Simulation summary

wurtzite AlN doped with 33.3% Sc on the cation sites, (0001) film, +2% biaxial strain, one Al32Sc16N48 SQS / r2SCAN+rVV10 / density (ρ): 3.353 g cm⁻³ / effective polar phonon frequency for E ⊥ c: 595 cm⁻¹ / effective frequency of polar phonons polarised along c: 450 cm⁻¹
Al3Sc (#221), H atoms randomly occupying interstitial sites, defect-to-lattice-site ratio 2.9:100, initialized at the site selected by a machine-learned force field / PBEsol (remark: the interstitials may not be on their most stable site) / D_calc: 3.08 g cm⁻³ / relative volume difference from the pristine crystal with the same number of sites (uncertain by 0.5 percentage points or more): 0.3 %